ordered Fe4CoSn0.5Si0.5 in I4/mmm by PET-OMat-S (machine-learned potential) → shear modulus (Hill average) 74.35 GPa, Young's modulus (Hill average) 192.1 GPa, elastic constant C11 263.8 GPa, elastic constant C12 64.49 GPa, elastic constant C13 122.5 GPa, elastic constant C33 240.4 GPa
In2Al2P3Sb in Amm2 by PET-OMat-S (machine-learned potential) → shear modulus (Hill average) 32.13 GPa, Young's modulus (Hill average) 81.74 GPa, Poisson's ratio (Hill average) 0.272, Vickers hardness (empirical estimate) 4.852 GPa, longitudinal speed of sound in a polycrystal 5.045 km/s, transverse speed of sound in a polycrystal 2.823 km/s
In3B2P2As3 in R3m by MACE-MPA-0 (machine-learned potential) → shear modulus (Hill average) 12.38 GPa, Young's modulus (Hill average) 35.03 GPa, elastic constant C11 76.62 GPa, elastic constant C12 63.53 GPa, elastic constant C13 52.77 GPa, elastic constant C33 133.1 GPa
chalcopyrite CGSe, 1 GPa by r2SCAN → shear modulus (Hill average) 32.58 GPa, Young's modulus (Hill average) 85.33 GPa, elastic constant C11 101.4 GPa, elastic constant C12 60.34 GPa, elastic constant C13 61.54 GPa
TlPN2 in Fd-3m by PET-MAD-S 1.6 (machine-learned potential) → shear modulus (Hill average) 106.7 GPa, Young's modulus (Hill average) 271.6 GPa, elastic constant C11 285.0 GPa, elastic constant C12 155.6 GPa, elastic constant C44 149.2 GPa, Poisson's ratio (Hill average) 0.272
YSi2TaO8 in I-4m2 by PET-OMAD-S (machine-learned potential) → shear modulus (Hill average) 96.73 GPa, Young's modulus (Hill average) 251.8 GPa, elastic constant C11 398.1 GPa, elastic constant C12 56.77 GPa, elastic constant C13 135.7 GPa, elastic constant C33 477.9 GPa
ScAs3S6 in R3m by PET-OMAD-S+D3(BJ) (machine-learned potential) → shear modulus (Hill average) 31.43 GPa, Young's modulus (Hill average) 78.21 GPa, elastic constant C11 111.0 GPa, elastic constant C12 36.33 GPa, elastic constant C13 26.26 GPa, elastic constant C33 71.68 GPa
gallium(III) arsenate in I-4 by PBEsol → shear modulus (Hill average) 14.16 GPa, Young's modulus (Hill average) 35.46 GPa, elastic constant C11 50.22 GPa, elastic constant C12 -1.92 GPa, elastic constant C13 20.55 GPa
Pb2SbI in R-3m by PBEsol → shear modulus (Hill average) 18.17 GPa, Young's modulus (Hill average) 46.65 GPa, elastic constant C11 62.23 GPa, elastic constant C12 21.71 GPa, elastic constant C13 27.17 GPa, elastic constant C33 47.69 GPa
TiIr5 in Cmmm by PET-OMat-S (machine-learned potential) → shear modulus (Hill average) 181.3 GPa, Young's modulus (Hill average) 451.9 GPa, Poisson's ratio (Hill average) 0.246, longitudinal speed of sound in a polycrystal 5.302 km/s, transverse speed of sound in a polycrystal 3.077 km/s, elastic Debye temperature 416.1 K
Ti2PdAl3 in R-3m by EAM (force field) (remark: doubtful: it relaxed to a cell whose proportions differ from the given one's by over 8%) → shear modulus (Hill average) 28.64 GPa, Young's modulus (Hill average) 75.48 GPa, elastic constant C11 106.8 GPa, elastic constant C12 52.62 GPa, elastic constant C13 48.96 GPa, elastic constant C33 106.3 GPa
MgGa2Se2Te2 in C2 by MACE-MPA-0 (machine-learned potential) → shear modulus (Hill average) 16.59 GPa, Young's modulus (Hill average) 42.45 GPa, highest zone-centre vibration of the computed cell 238.2 cm⁻¹, Poisson's ratio (Hill average) 0.279, longitudinal speed of sound in a polycrystal 3.441 km/s, transverse speed of sound in a polycrystal 1.904 km/s
LuCuCd in P63/mmc by PET-MAD-S 1.6 (machine-learned potential) → shear modulus (Hill average) 26.03 GPa, Young's modulus (Hill average) 70.00 GPa, Poisson's ratio (Hill average) 0.345, longitudinal speed of sound in a polycrystal 3.326 km/s, transverse speed of sound in a polycrystal 1.619 km/s, elastic Debye temperature 201.0 K
Sn3Ge2Si3 in P3m1 by GFN1-xTB (tight binding) → shear modulus (Hill average) 18.36 GPa, Young's modulus (Hill average) 49.96 GPa, elastic constant C11 79.83 GPa, elastic constant C12 49.77 GPa, elastic constant C13 41.76 GPa, elastic constant C33 113.1 GPa
Ba2PtCuN in P4/mmm by MACE-MPA-0 (machine-learned potential) → shear modulus (Hill average) 20.70 GPa, Young's modulus (Hill average) 53.85 GPa, elastic constant C11 74.43 GPa, elastic constant C12 14.81 GPa, elastic constant C13 23.97 GPa, elastic constant C33 159.2 GPa
TiCuAl5 in P4/mmm by EAM (force field) (remark: doubtful: it relaxed to a cell whose proportions differ from the given one's by over 8%) → shear modulus (Hill average) 18.44 GPa, Young's modulus (Hill average) 51.15 GPa, elastic constant C11 98.14 GPa, elastic constant C12 66.81 GPa, elastic constant C13 66.17 GPa, elastic constant C33 86.25 GPa
KGaSi in P63/mmc by PBEsol → shear modulus (Hill average) 26.39 GPa, Young's modulus (Hill average) 63.57 GPa, elastic constant C11 119.6 GPa, elastic constant C12 30.04 GPa, elastic constant C13 5.28 GPa
SrCaSb in I4/mmm by BEEF-vdW → shear modulus (Hill average) 24.12 GPa, Young's modulus (Hill average) 57.37 GPa, elastic constant C11 56.70 GPa, elastic constant C12 17.51 GPa, elastic constant C13 13.50 GPa
ZnSiO3 in Amm2 by rigid-ion Morse (force field) → shear modulus (Hill average) 55.49 GPa, Young's modulus (Hill average) 143.6 GPa, Poisson's ratio (Hill average) 0.294, longitudinal speed of sound in a polycrystal 7.155 km/s, transverse speed of sound in a polycrystal 3.867 km/s, elastic Debye temperature 551.3 K
ordered Ba0.25Ca0.75O in P4/mmm by SevenNet-l3i5+D3(BJ) (machine-learned potential) → shear modulus (Hill average) 52.84 GPa, Young's modulus (Hill average) 132.6 GPa, elastic constant C11 165.3 GPa, elastic constant C12 67.43 GPa, elastic constant C13 45.15 GPa, elastic constant C33 166.1 GPa
NaGaS2 in I-42d by PET-MAD-S 1.6 (machine-learned potential) → shear modulus (Hill average) 10.59 GPa, Young's modulus (Hill average) 28.95 GPa, elastic constant C11 79.69 GPa, elastic constant C12 28.61 GPa, elastic constant C13 32.27 GPa, elastic constant C33 30.80 GPa
AlGeSb in R-3m by PET-OMAD-S (machine-learned potential) → shear modulus (Hill average) 24.69 GPa, Young's modulus (Hill average) 63.61 GPa, elastic constant C11 81.69 GPa, elastic constant C12 32.39 GPa, elastic constant C13 31.61 GPa, elastic constant C33 97.29 GPa
ZrNbSi2Sb2 in P4mm by PET-OMat-S (machine-learned potential) → shear modulus (Hill average) 81.23 GPa, Young's modulus (Hill average) 196.9 GPa, elastic constant C11 189.2 GPa, elastic constant C12 70.16 GPa, elastic constant C13 72.39 GPa, elastic constant C33 219.3 GPa
Li2Ca2PAs in P-6m2 by MACE-MPA-0 (machine-learned potential) → shear modulus (Hill average) 33.97 GPa, Young's modulus (Hill average) 82.16 GPa, elastic constant C11 103.1 GPa, elastic constant C12 29.59 GPa, elastic constant C13 24.50 GPa, elastic constant C33 69.13 GPa
HfFeIrIn in F-43m by PET-OMat-S (machine-learned potential) → shear modulus (Hill average) 79.18 GPa, Young's modulus (Hill average) 205.3 GPa, elastic constant C11 249.7 GPa, elastic constant C12 126.9 GPa, elastic constant C44 93.90 GPa, Poisson's ratio (Hill average) 0.296
Ti2NbSi2 in P4/mbm by PET-OMat-S (machine-learned potential) → shear modulus (Hill average) 96.81 GPa, Young's modulus (Hill average) 240.4 GPa, elastic constant C11 309.3 GPa, elastic constant C12 102.6 GPa, elastic constant C13 96.08 GPa, elastic constant C33 212.1 GPa
ordered MoIn0.5Ga0.5O4 in Imm2 by PET-OMat-S (machine-learned potential) → shear modulus (Hill average) 77.57 GPa, Young's modulus (Hill average) 203.9 GPa, highest zone-centre vibration of the computed cell 759.0 cm⁻¹, energy of mixing from MoGaO4 and MoInO4 in the I41md structure 11.75 meV/atom, Poisson's ratio (Hill average) 0.315, longitudinal speed of sound in a polycrystal 6.939 km/s
Y3CuZrS7 in P63mc by PBEsol → shear modulus (Hill average) 7.49 GPa, Young's modulus (Hill average) 21.66 GPa, Poisson's ratio (Hill average) 0.446, longitudinal speed of sound in a polycrystal 4.228 km/s, transverse speed of sound in a polycrystal 1.315 km/s
chalcopyrite beryllium silicon nitride by PET-OMAD-S (machine-learned potential) → shear modulus (Hill average) 163.1 GPa, Young's modulus (Hill average) 393.4 GPa, elastic constant C11 351.7 GPa, elastic constant C12 147.7 GPa, elastic constant C13 156.0 GPa, elastic constant C33 385.0 GPa
SnCd2SSe2 in P3m1 by PET-MAD-S 1.6 (machine-learned potential) → shear modulus (Hill average) 27.01 GPa, Young's modulus (Hill average) 70.85 GPa, elastic constant C11 96.73 GPa, elastic constant C12 45.05 GPa, elastic constant C13 46.29 GPa, elastic constant C33 94.84 GPa
In2Al3AsBi4 in R3m by PET-OMAD-S (machine-learned potential) → shear modulus (Hill average) 18.59 GPa, Young's modulus (Hill average) 48.49 GPa, elastic constant C11 66.76 GPa, elastic constant C12 28.62 GPa, elastic constant C13 25.36 GPa, elastic constant C33 80.26 GPa
MgCd5S4Te2 in Cm by SevenNet-0 (machine-learned potential) → shear modulus (Hill average) 12.44 GPa, Young's modulus (Hill average) 34.02 GPa, Poisson's ratio (Hill average) 0.368, longitudinal speed of sound in a polycrystal 3.568 km/s, transverse speed of sound in a polycrystal 1.632 km/s, elastic Debye temperature 178.8 K